When L12 Fe3Al (Pm-3m) is calculated with mBEEF, the density of electronic states g(E) within roughly 0.4 eV on either side of the Fermi level is 0.459 states/eV per atom, the electron spin polarization in an energy window around EF is -48.32 % and the maximum local spin moment is 2.482 μB. In experiments on Fe3Al (bcc, CsCl superlattice), the ordered moment is 2.14 μB (for Fe, Fe II site). When a neutral N monovacancy (next to 3 Mg and 3 Ta) in rhombohedral Mg₅Ta₃N₈ (R3̄m) (calculated in a cell of 32 atoms) is calculated with SCAN+rVV10, the density of electronic states g(E) within roughly 0.4 eV on either side of the Fermi level is 0.182 states/eV per atom. We ran optB88-vdW on Sb substituting for Te in Ba2AuTe2F2 (P-4m2) (1 in 8) and found that its density of electronic states g(E) within roughly 0.4 eV on either side of the Fermi level is 0.411 states/eV per atom. When a neutral Nb monovacancy (site 2 of 3) in orthorhombic TiNb₅Mo₆ (Immm) (calculated in a cell of 24 atoms) is calculated with r2SCAN+SOC, the density of electronic states g(E) within roughly 0.4 eV on either side of the Fermi level is 0.928 states/eV per atom. When Hg substituting for Al in Nb2AlC MAX phase (P63/mmc) (1 in 8) is calculated with optB88-vdW, the density of electronic states g(E) within roughly 0.4 eV on either side of the Fermi level is 0.401 states/eV per atom. We ran r2SCAN+SOC on tetragonal ZrTi₆N₇ (I4/mmm) and found that its density of electronic states g(E) within roughly 0.4 eV on either side of the Fermi level is 0.415 states/eV per atom. We ran WC on In-site Pb (6-fold site) in trigonal Pd₂In₃ (P3̄m1) (3.7% Pb doping) and found that its density of electronic states g(E) within roughly 0.4 eV on either side of the Fermi level is 0.291 states/eV per atom. When neutral Ar in an interstitial position in hexagonal La₂PtPdP₂ (P6̄m2) (calculated in a cell of 24 atoms) is calculated with HSE06, the density of electronic states g(E) within roughly 0.4 eV on either side of the Fermi level is 0.207 states/eV per atom. We ran TPSS on In-site Cd in cubic AgInSn (F4̄3m) (1 out of 8) (remark: doubtful) and found that its density of electronic states g(E) within roughly 0.4 eV on either side of the Fermi level is 0.387 states/eV per atom. We ran HSE06 on monoclinic Cu₂PbS₂Se (Cm) and found that its density of electronic states g(E) within roughly 0.4 eV on either side of the Fermi level is 0.335 states/eV per atom. We ran PBEsol on trigonal Mg₃Y₃Cu₂Zn (P31m) and found that its density of electronic states g(E) within roughly 0.4 eV on either side of the Fermi level is 0.790 states/eV per atom. When Cu-site Fe (site 2 of 5) in tetragonal Y₂Cu₇Al (P4̄m2) (1 out of 28) is calculated with GAM, the density of electronic states g(E) within roughly 0.4 eV on either side of the Fermi level is 0.647 states/eV per atom and the maximum local spin moment is 0.000 μB.